We ran DFT-PBE on Co₂RuSi₆ in P-3m1, No. 164 (5 GPa) and found that its lattice constant a is 3.769 Å, its lattice constant c is 9.664 Å, its density is 5.411 g/cm³, its mean distance to the nearest neighbour is 2.288 Å, its shortest distance from Si to its first shell of neighbours is 2.236 Å and its longest distance from Si to its first shell of neighbours is 2.669 Å.